Computed values

crystal	symmetry	method	result
In4TeSeS2	Cm	r2SCAN+D3(BJ)	mean distance from In to its 4 nearest neighbours 2.673 Å
In4GaAlP2As4	P1	HSE06	mean distance from In to its 4 nearest neighbours 2.607 Å
InGaSSe₂	Cc, #9	r²SCAN	mean distance from In to its 4 nearest neighbours 2.588 Å; mean distance from Ga to its 4 nearest neighbours 2.396 Å
ZnInGaTe₂Se₂	C2, #5	HSE06	mean distance from In to its 4 nearest neighbours 2.698 Å; mean distance from Ga to its 4 nearest neighbours 2.541 Å
MgIn₃Ga₂O₈	Imm2, #44	r²SCAN	mean distance from In to its 4 nearest neighbours 2.162 Å
In₂B₂PAs₃	Cm, #8	r²SCAN	mean distance from In to its 4 nearest neighbours 2.551 Å
MgCu2InGaS5	Cm	HSE06	mean distance from In to its 4 nearest neighbours 2.468 Å; mean distance from Ga to its 4 nearest neighbours 2.317 Å
AlInSi2S6	Cm	rVV10	mean distance from In to its 4 nearest neighbours 2.765 Å; mean distance from Al to its 4 nearest neighbours 2.463 Å
In₂Al₄N₅As	Cm, #8	r²SCAN	mean distance from In to its 4 nearest neighbours 2.209 Å